compound  symmetry  method  result
NiAs-type ScTe  P63/mmc  HSE  density of states within about 0.2 eV of the Fermi level 0.457 states/eV per atom; mean Fermi velocity 5.171 10⁵ m/s
Au2Ba2Zn  #71  r²SCAN+D3(BJ)-ATM  density of states within about 0.2 eV of the Fermi level 0.457 states/eV per atom